First-principles data

Formula & Space group & Method & Result \\
\hline
CoSn & P21/m & HSE06 hybrid DFT & density of states within about 0.2 eV of the Fermi energy 0.508 states/eV per atom; ⟨vF⟩ 4.375 10⁵ m/s \\
Ca3MgAg2 & P4/mmm, no. 123 & HISS & cell volume per atom 28.6 Å³/atom \\
HfSn2SSe5 & P3m1, no. 156 & r2SCAN+D3(BJ) & calculated Eg^dir 1.271 eV \\
LiBaScSb2 & I-4m2, no. 119 & DFT-LDA & formation enthalpy -0.99 eV per atom \\